{"compound": "BNH5Cl", "space_group": "Cmc21", "method": "rev-vdW-DF2", "median of the energy distribution of optical transitions [eV]": 10.30}
{"compound": "LiRbGeF6", "space_group": "P312, #149", "system": "(11-20) in-plane biaxial strain of +2%", "method": "r2SCAN", "median of the energy distribution of optical transitions [eV]": 16.80, "elastic strain energy [meV per atom]": 1.215, "mean biaxial stress (tension positive) [GPa]": 1.032}
{"compound": "GaYAg2GeO6", "space_group": "C2, #5", "system": "keeping the Ag2InGaGeO6 lattice", "method": "r2SCAN", "median of the energy distribution of optical transitions [eV]": 8.155}
{"compound": "Be2Si2PAs3", "space_group": "C2, #5", "method": "PBEsol+D3(BJ)", "median of the energy distribution of optical transitions [eV]": 4.421}
{"compound": "Bi2SrO6", "space_group": "P-31m, #162", "system": "+1% [11-20] uniaxial strain", "method": "r2SCAN", "median of the energy distribution of optical transitions [eV]": 7.548, "elastic strain energy [meV per atom]": 0.534, "uniaxial stress σ (positive in tension) [GPa]": 1.165}
{"compound": "akimotoite (magnesium metasilicate)", "space_group": "R-3, #148", "system": "(11-20) in-plane biaxial strain of +3%", "method": "mBJ", "median of the energy distribution of optical transitions [eV]": 15.32}
{"compound": "Zn3MgCsAs3", "space_group": "Pmm2, #25", "system": "keeping the CsCdZn3As3 lattice", "method": "PBEsol", "median of the energy distribution of optical transitions [eV]": 3.323}
{"compound": "GaCd2CuSe4", "space_group": "Pmn21, #31", "method": "r2SCAN", "median of the energy distribution of optical transitions [eV]": 4.874}
{"compound": "CdZnCaSeO6", "space_group": "R3, #146", "system": "keeping the CaZnCdTeO6 lattice", "method": "r2SCAN", "median of the energy distribution of optical transitions [eV]": 8.697}
{"compound": "YKRb2F6", "space_group": "Fm-3m, #225", "method": "r2SCAN", "median of the energy distribution of optical transitions [eV]": 16.77}
{"compound": "RbBrI6", "space_group": "R-3m", "method": "r2SCAN", "remark": "doubtful", "median of the energy distribution of optical transitions [eV]": 3.101}
{"compound": "xenon", "space_group": "Fmmm, #69", "method": "HSE06+BSE", "median of the energy distribution of optical transitions [eV]": 8.191}
{"compound": "2H-tungsten ditelluride", "system": "at 1 GPa", "method": "LDA", "median of the energy distribution of optical transitions [eV]": 3.305}
{"compound": "lead zirconate", "space_group": "Amm2, #38", "method": "r2SCAN", "median of the energy distribution of optical transitions [eV]": 6.827}
{"compound": "TlCsSe", "space_group": "P4/nmm, #129", "method": "PBEsol", "median of the energy distribution of optical transitions [eV]": 3.620}
{"compound": "YNaSSe", "space_group": "R3m, #160", "method": "PBEsol", "median of the energy distribution of optical transitions [eV]": 5.557, "hole effective mass (harmonic mean over directions) [m0]": 0.498, "Voigt–Reuss–Hill shear modulus [GPa]": 29.07, "Young's modulus (Voigt–Reuss–Hill average) [GPa]": 71.78, "elastic constant C11 [GPa]": 101.1}
{"compound": "HgCu2GeS4", "space_group": "Pmn21, #31", "system": "at 12 GPa", "method": "r2SCAN", "median of the energy distribution of optical transitions [eV]": 5.057}
{"compound": "8H-silicon carbide", "system": "under +1.8% shear between [11-20] and [1-100]", "method": "PBEsol", "median of the energy distribution of optical transitions [eV]": 7.174, "elastic strain energy [meV per atom]": 1.973, "tangential stress [GPa]": 3.368}
{"compound": "Na2CdBr4", "space_group": "Cmmm", "system": "-0.75% uniaxial strain along [001]", "method": "PBEsol", "median of the energy distribution of optical transitions [eV]": 7.789, "elastic strain energy [meV per atom]": 0.221, "uniaxial stress σ (positive in tension) [GPa]": -0.239}
{"compound": "MgCd2Zn2O5", "space_group": "C222", "method": "r2SCAN", "median of the energy distribution of optical transitions [eV]": 6.628, "energy relative to the I-4m2 ordering [meV per atom]": -2.712}
{"compound": "Pb2CaO5", "space_group": "P-1, #2", "method": "SCAN", "median of the energy distribution of optical transitions [eV]": 4.713}
{"compound": "strontium stannate", "space_group": "Imma, #74", "system": "(100) in-plane biaxial strain of +2%", "method": "r2SCAN", "median of the energy distribution of optical transitions [eV]": 9.081, "mean biaxial stress (tension positive) [GPa]": 6.258}
{"compound": "SiC2N4", "space_group": "Pn-3m", "system": "+3.6% biaxial strain in the (111) plane", "method": "TASK", "median of the energy distribution of optical transitions [eV]": 7.707}
{"compound": "alpha-PbO2-type tin dioxide", "space_group": "Pbcn, #60", "system": "+2.4% [001] uniaxial strain", "method": "r2SCAN", "median of the energy distribution of optical transitions [eV]": 9.422, "elastic strain energy [meV per atom]": 4.938, "uniaxial stress σ (positive in tension) [GPa]": 5.720}
{"compound": "SbNO2F6", "space_group": "Cmmm, #65", "system": "at 8 GPa", "method": "r2SCAN+D3(BJ)", "median of the energy distribution of optical transitions [eV]": 11.43}
{"compound": "ordered Cd0.25Mg0.75O", "space_group": "Pmm2, #25", "method": "HSE06+BSE", "median of the energy distribution of optical transitions [eV]": 7.521}
{"compound": "anatase titanium dioxide", "method": "LAK", "median of the energy distribution of optical transitions [eV]": 5.963}
{"compound": "tetragonal bismuth titanate", "system": "at 7.5 GPa", "method": "PBEsol", "median of the energy distribution of optical transitions [eV]": 5.569}
{"compound": "ZnMg3CsPAs2", "space_group": "Pmm2, #25", "system": "(010) in-plane biaxial strain of -1.5%", "method": "G0W0+BSE", "median of the energy distribution of optical transitions [eV]": 4.383}
{"compound": "InAgCdMgS4", "space_group": "Cm, #8", "system": "under +1.8% shear between [001] and [010]", "method": "MS0", "median of the energy distribution of optical transitions [eV]": 6.210}
{"compound": "Sr2SH2", "space_group": "P-3m1", "method": "HSE06+BSE", "median of the energy distribution of optical transitions [eV]": 5.716}